Calculated properties

Crystal, Symmetry, Case, Theory, Remark, Result
amorphous Si₃N₄ bearing 4.3 NH₂ groups and 4.3 NH groups per square nanometer, -, "surface N atom (bonded to 3 Si; 3.7 Å below the adsorbate-free surface's top heavy atom) beside intact adsorbed Zr(NMe2)4, coverage 0.86 per nm²", r2SCAN on r2SCAN+rVV10 geometries, "one small patch, and a learned potential made the glass; the surface is metastable, as it has a lower form; partly dissociated, with a bond stretched by over 18%; a bond of the surface opens", "Q_Bader of N (ground state) -2.29 e; N Bader charge (core-hole state, incl. hole charge) -1.72 e"
wurtzite AlN, P63mc, "Ga on Al's site next to O on N's site, charge +1, atom: N with 3 Al at 1.89 to 1.90 Å and 1 Ga at 1.90 Å, 1.9 Å from the defect", r²SCAN, -, QTAIM atomic charge of N in the ground state -2.18 e; shift in the QTAIM atomic charge of N from its value in the defect-free crystal 0.23 e
bare (0001)-oriented slab of hexagonal La₂O₃, -, "N atom (in C2H6N; bonded to 2 C, and to 2 La of the surface) of the adsorbed product of the step SiMe3(NMe2) → SiMe3* + NMe2*, coverage 0.83 per nm²", r2SCAN on r2SCAN+rVV10 geometries, the product may have lower forms, Q_Bader of N (ground state) -1.25 e
pristine copper (111) substrate, -, "N atom (bonded to 2 C, and to Cu of the surface) of intact adsorbed imidazole, coverage 1.14 per nm²", r2SCAN on r2SCAN+rVV10 geometries, the hole is probably overscreened in this small cell, "N Bader charge (core-hole state, incl. hole charge) -1.20 e; extra electrons in the adsorbate's Bader volumes with the core hole relative to the ground state (overestimate of charge transfer) 0.63"
sinoite (disilicon dinitride oxide), -, "defect pair of an O-on-N antisite defect and a Si-site vacancy, charge +1", r²SCAN, -, "N Bader charge (one atom, 1.2 Å from the defect center) 0.23 e; Bader charge of one O atom 1.8 Å from the defect center (lower value of the 2 types at that distance) -1.62 e; O QTAIM charge (single atom, 1.8 Å from the defect centre, higher-valued of 2 site types there) -0.86 e; N Bader charge (one atom, 1.9 Å from the defect center) -1.06 e; Si Bader charge (one atom, 2.6 Å from the defect center) 2.35 e; Si Bader charge (one atom, 2.7 Å from the defect center) 2.38 e"
PtAl2, Fm-3m, "N trapped at a vacancy of Al, N next to 4 Al, one Pt atom moved from its own site to a site of Al", r²SCAN, -, N Bader charge -2.36 e; V_Bader(N) 17.6 Å³
gallium mononitride (GaN), -, "defect pair of Sn replacing Ga and interstitial F, charge 0", r²SCAN, -, "avg. Bader charge (3 N sites, 2.0 Å from defect center) -1.60 e; avg. Bader charge (2 Ga sites, 2.5 Å from defect center) 1.69 e; Ga Bader charge (one atom, 2.7 Å from the defect center) 1.61 e; Ga Bader charge (one atom, 2.8 Å from the defect center) 1.61 e; avg. Bader charge (3 N sites, 3.0 Å from defect center) -1.59 e; N Bader charge (one atom, 3.1 Å from the defect center) -1.60 e"
nickel monoaluminide (NiAl), #221, "interstitial N, most stable site, N next to 2 Ni and 4 Al", r²SCAN, -, N Bader charge -2.19 e; V_Bader(N) 11.5 Å³
indium gallium zinc oxide (InGaZnO₄), #10, "defect pair of N replacing O and Si replacing Ga, Ga and Zn ordered in rows, charge 0, on the O site with 2 Ga at 1.90 Å and 2 Zn at 1.99 to 2.34 Å, atom: N with 1 Si at 1.70 Å, 1 Ga at 1.93 Å and 2 Zn at 1.98 to 2.18 Å, part of the defect", r²SCAN, -, QTAIM atomic charge of N in the ground state -1.88 e
bare TiN(100) surface, -, "N atom (in C2H6N; bonded to 2 C, and to Ti of the surface) of the adsorbed product of the step Hf(NMe2)4 → Hf(NMe2)3* + NMe2*, coverage 0.86 per nm²", r2SCAN on r2SCAN+rVV10 geometries, the program warned about the relaxation's electronic state; the product may have lower forms, Q_Bader of N (ground state) -1.24 e
"Ir(111), with a quarter layer of O in fcc hollows (2×2)", -, "N atom (in C6H14NSi; bonded to 2 C and Si) of reacted SiH3(NiPr2) (split into C6H14NSi (on Ir and O), 2 × H (on Ir) and OH (with O from the slab, with no bond to the surface)), coverage 0.98 per nm²", r2SCAN on r2SCAN+rVV10 geometries, other products may be lower, "Q_Bader of N (ground state) -1.53 e; N Bader charge (core-hole state, incl. hole charge) -1.32 e; extra electrons in the adsorbate's Bader volumes with the core hole relative to the ground state (overestimate of charge transfer) 0.56"
"hydroxylated monoclinic HfO₂(1̄11) surface (2.3 terminal OH/nm², 2.3 bridging OH/nm²)", -, "N atom (bonded to N and C; accepting an H bond from O) of intact adsorbed benzotriazole, coverage 0.76 per nm²", r2SCAN on r2SCAN+rVV10 geometries, -, "Q_Bader of N (ground state) -0.60 e; N Bader charge (core-hole state, incl. hole charge) -0.74 e; extra electrons in the adsorbate's Bader volumes with the core hole relative to the ground state (overestimate of charge transfer) 0.15"
α-cristobalite SiO₂ (101) with silanol number αOH = 4.9 nm⁻² (single silanols), -, "N atom (in H3N2Ru; bonded to 2 H, N and Ru) of the adsorbed product of the step O-Ru(C5H5)* + N2H4 → O-Ru(NHNH2)* + CpH (earlier: RuCp2 binds at O-H and loses Cp as CpH), coverage 0.61 per nm²", r2SCAN on r2SCAN+rVV10 geometries, the product may have lower forms, "Q_Bader of N (ground state) -0.80 e; N Bader charge (core-hole state, incl. hole charge) -0.96 e; extra electrons in the adsorbate's Bader volumes with the core hole relative to the ground state (overestimate of charge transfer) 0.25"
rhodium monosilicide (RhSi), #62, "diffusion of interstitial N, at the highest saddle for diffusion along [010], N next to 2 Si", r²SCAN, -, N Bader charge -1.96 e; V_Bader(N) 10.9 Å³
TiN(001)/monoclinic HfO₂(010)/TiN(001) capacitor, -, added N atom (bonded to 1 Ti at 2.09 Å and 4 Hf at 2.18 to 2.38 Å; 2.1 Å into the monoclinic HfO2(010) from the electrode's outer plane) at interstitial N (2.1 Å into the monoclinic HfO2(010) from the electrode's outer plane) in a stack, r²SCAN, "one small model of the interface; the stack has a lower, rebuilt form; includes a wider rearrangement of the stack; atoms move off their sites", topological (Bader) charge of N in the ground state -1.81 e; screening charge (electrons gained) on the core-hole atom in bands within roughly 1 eV of EF 0.00
pristine ruthenium (0001) substrate, -, "N atom (bonded to H and 2 C, and to Ru of the surface) of intact adsorbed imidazole, coverage 0.99 per nm²", r2SCAN on r2SCAN+rVV10 geometries, -, "Q_Bader of N (ground state) -1.19 e; N Bader charge (core-hole state, incl. hole charge) -1.19 e; extra electrons in the adsorbate's Bader volumes with the core hole relative to the ground state (overestimate of charge transfer) 0.76"